Simulation summary

| Crystal | Space group | Method | Remark | Result |
|---|---|---|---|---|
| GdIO₄W | C2/m | r²SCAN | - | μ_0M_s 0.60 T |
| Li₂Pb₃PuS₆ | C2/m | r²SCAN | - | magnetic moment 0.00 μB per atom |
| dysprosium hexacyanocobaltate(III) | P6₃/mmc | HSE | 4f levels left out | theoretical min. direct gap 6.26 eV |
| CrO₈Pa₂Zn | C2/m | r²SCAN | - | hole effective mass at 7° from the a* axis 5.7 mₑ; effective mass of holes at 7° to the c-axis 22 mₑ |
| Cu₂PtSr | Pmmn | r²SCAN | - | heat of formation -0.39 eV per atom |
| LaNRu₂Si₂ | I4/mmm | r²SCAN | - | heat of formation -1.03 eV per atom |
| C₁₀H₁₃BiI₂O₂ | C2/c | r2SCAN+rVV10 | - | volume per atom 12.4 Å^3/atom |
| As₂CaCuNi | I4̄m2 | r²SCAN | metallic, and in good metals electrons carry most of the heat | B/G 2.21; longitudinal wave speed cL 4.82 km/s; transverse sound velocity 2.56 km/s; average speed of sound 2.86 km/s; Debye characteristic temperature 332 K; minimum phonon thermal conductivity 0.84 W/m·K |
| K₂O₆PtTl₂ | C2/m | r²SCAN | - | avg. Bader charge (K) 0.86 e; avg. Bader charge (Tl) 1.46 e; avg. Bader charge (Pt) 1.63 e; avg. Bader charge (O) -1.04 e |
| Rb2PdICl3 | Amm2 | r2SCAN+rVV10 | - | me* 0.86 mₑ |
| Sc4NS3 | Cmmm | r²SCAN | - | reflectance at 450 nm 16 %; reflectance at 550 nm 31 %; reflectance at 633 nm 52 %; reflectance at 650 nm 55 % |
| ordered YZn₂Ga₁.₅Al₀.₅ | P4̄m2 | r²SCAN | - | avg. Bader charge (Y) 1.65 e; avg. Bader charge (Zn) -0.60 e; avg. Bader charge (Ga) -0.63 e; avg. Bader charge (Al) 0.97 e |